Calculated properties

## NH2 adsorbed on GaN(10-10), with one NH2 on each top Ga and one H on each top N, coverage 1.01 × 10¹⁴ cm⁻², molecular state
r2SCAN+rVV10 results
min. d(H···N), H-bond with surface N-H as the donor: 2.12 angstrom
largest N-H bond length change, adsorbed minus free molecule: -0.003 angstrom

## aniline adsorbed on α-cristobalite SiO2(101) with 4.9 NH2 per nm², coverage 0.61 × 10¹⁴ cm⁻², molecular state
r2SCAN+rVV10 results
remark: the surface is metastable, as it has a lower form
shortest H-bond distance r(H···O), adsorbate N-H donor: 2.17 angstrom

## acetylacetone (enol) adsorbed on hydroxylated MgO(111), with 13.1 bridging OH per nm², coverage 1.09 per nm², intact
r2SCAN+rVV10 results
remark: at best metastable, as a reacted form is lower in r2SCAN+rVV10
min. d(H···O), H-bond with surface O-H as the donor: 2.23 angstrom